[rev-vdW-DF2] Zr2SnMo3Se12 (P312) (remark: doubtful: the cell and its end members may not have kept one structure): E_mix (ref. ZrSn2Se6 and ZrMo2Se6, both P-31c) = 51.21 meV per atom
[r2SCAN] orthorhombic LaGaO3 (Pnma), Co substituting for Ga, 1 in 8 (remark: doubtful: two programs disagree under PBEsol): net spin magnetisation per cell = 4 μB, highest spin magnetic moment among all atomic sites = 3.031 μB
[r2SCAN] O2Si (C2/m, #12): lattice constant a = 11.80 Å, cell length b = 8.932 Å, unit-cell edge length c = 4.839 Å
[LDA] Nb-V-Sn compound Nb3V4Sn2 (P-3m1, #164), (11-20) surface, slab thickness = 4.5 Å: WF = 4.08 eV
[r2SCAN] BaPd4BiP2 (P4/mmm), neutral P vacancy, 32-atom cell, from the pure elements (remark: doubtful): formation energy E_f = 1.92 eV
[LDA] Cd5HgS3SeTe2 (Cm, #8) (remark: doubtful: the gap is so narrow that the bands may be inverted): reciprocal of the direction-averaged inverse hole effective mass = 0.110 m_e
[SCAN+rVV10] thallium rhenium chloride (Tl2ReCl6) (Fm-3m, #225), Cd_Tl, 1 in every 8 substituted (remark: not the ground state; doubtful: it includes the strain energy of another functional's geometry): ΔE_sub = 1.67 eV
[SevenNet-l3i5 (machine-learned potential)] Sc-Rh-Co-Zn compound Sc4RhCo2Zn (R-3m, #166), Ni_Rh, 1 in every 4 substituted: ΔE_sub = 0.96 eV
[PBEsol] Mg-Hf-Pt compound Mg2Hf2Pt3 (R-3m, #166): formation energy per atom = -0.87 eV/atom
[LDA] NbW3S6Se2 (Imm2), Mo substituting for W (next to 6 S), 1 in 6 (remark: doubtful: it includes the strain energy of another functional's geometry): ΔE_sub = -0.21 eV
[PBE0] AlBNP (Pmc21): calculated largest eigenvalue gap in the neighborhood of the Fermi level = 2.282 eV, calculated E_LUMO − E_HOMO = 2.282 eV
[rev-vdW-DF2] ordered Sn0.0625Ge0.375Si0.5625 (Pm, #6), neutral Li_i, 32-atom supercell, elemental reference states (remark: doubtful: it includes the strain energy of another functional's geometry): formation energy E_f = 0.16 eV
[r2SCAN] Si4CGe3 (P3m1): DOS near EF (about ±0.2 eV) = 0.103 states/eV per atom
[OFR2] AlAs3BGa (Cm, #8): calculated largest eigenvalue gap in the neighborhood of the Fermi level = 0.771 eV, calculated E_LUMO − E_HOMO = 0.771 eV
[r2SCAN] Au-Cu-Ga compound Au2CuGa2 (Fmm2, #42): DOS near EF (about ±0.4 eV) = 0.292 states/eV per atom
[MACE-MPA-0+D3(BJ) (machine-learned potential)] Hf2ZrN2O3 (Amm2): formation energy per atom = -2.86 eV/atom